First-principles data

r2SCAN meta-GGA predicts that an added V atom in a-Ta50N32O18 (optimized from starting points in the largest free-volume pockets, avg. over sites) (remark: a learned potential made the glass) has a q_Bader(V) at the energy minimum of 1.18 e, a volume of the Bader basin of V at its resting site of 10.5 Å3, a μ(V) at the equilibrium site of 1.20 μB and a shortest interatomic distance from V after relaxation of 1.99 Å.

r2SCAN meta-GGA gives a vanadium-on-W substitution in tungsten disilicide (I4/mmm, #139) a partial charge on vanadium from Bader analysis of 0.84 e, a μ(V) of 0 μB, a trace of the relaxation volume tensor of -2.5 Å3, a minimum V-Si distance of 2.57 Å and a minimum V-W distance of 3.22 Å.

r2SCAN meta-GGA predicts that a vanadium-on-Rh substitution in rhodium aluminide (Pm-3m, #221) has a partial charge on vanadium from Bader analysis of 0.32 e, a μ(V) of 2.21 μB, a trace of the relaxation volume tensor of 2.8 Å3, a minimum V-Al distance of 2.61 Å and a minimum V-Rh distance of 2.97 Å.

r2SCAN on r2SCAN+rVV10 geometries predicts that a V atom (in Cl2H2NV; bonded to N and 2 Cl, and to O of the surface) of the adsorbed product of the step O-VCl3* + NH3 → O-VCl2(NH2)* + HCl (earlier: VCl4 binds at O-H and loses Cl as HCl) on α-cristobalite SiO2(101) with 4.9 single silanols per nm² (coverage 0.61 per nm²) (remark: the product may have lower forms; less sure, as electrons probably drifted into a level that the hole pulls down) has a Bader charge on V in the core-hole state, including the charge of the hole of 1.68 e, a local spin moment m_s(V) with the core hole present of 1.43 μB and a ΔN_Bader of the adsorbate (core-hole state minus ground state, overestimates charge transfer) of 0.37.